Calculated properties

formula & system & theory & remark & 2D density of N(film)···Rh(electrode) close contacts [per nm²] & length of the shortest contact between nitrogen in the film and rhodium in the electrode [Å] & average N(film)–Rh(electrode) contact distance [Å] & 2D density of Al(film)···Rh(electrode) close contacts [per nm²] & length of the shortest contact between aluminum in the film and rhodium in the electrode [Å] & average Al(film)–Rh(electrode) contact distance [Å] \\
\hline
Rh(111)/wz-AlN(0001)/Rh(111) heterostructure under short-circuit conditions & 8 cation planes thick, fcc Rh strained to fit the film, abrupt single-domain model, at the interface that the polarization points away from & r²SCAN+rVV10 & not checked against measurements & 12.0 & 2.14 & 2.16 & 12.0 & 2.74 & 2.75 \\